Computed values

| Compound | System | Method | Remark | Log10 of the uptake rate on TiN(100) over that on SiO2 (150 °C) | Log10 of the uptake rate on TiN(100) over that on SiO2 (250 °C) | Log10 of the uptake rate on TiN(100) over that on SiO2 (350 °C) |
|---|---|---|---|---|---|---|
| bare TiN(100) versus amorphous SiO2 with 4.1 OH per nm² | initial uptake of HfCl4 after the inhibitor butylphosphonic acid (100 Pa; a full layer wherever it stays), precursor at 10 Pa | transition-state theory on optB88-vdW//r2SCAN+rVV10 (no better than guessing on published processes) | r2SCAN+rVV10 missed its lab check on sticking probabilities; first steps on ideal surfaces, not a film's selectivity; one patch of a glass that a learned potential made; the slab has a lower form; this approach missed its lab check on selectivity; uptake on SiO2 may be too high; uptake on TiN(100) may be too low | -61.3 | -50.5 | -43.2 |